compound & space group & method & lowest optical vibration at Γ in either order [cm⁻¹] & spin-phonon shift at Γ [cm⁻¹] \\
\hline
F5K2Ni & P4/mmm & r²SCAN+U & 93 & 49 \\